Compound	Case	Functional	Remark	E_seg relative to a substitutional site in bulk NiAl (negative if bound) [eV]
substitutional Si at the Ni site of the Σ5 (310)[001] symmetric tilt grain boundary in CsCl-type NiAl	substituting on the most open Ni site, one solute atom per 0.78 nm²	DFT (r2SCAN)	not checked against measurements; the solute relaxes over 1 Å off that site	-1.19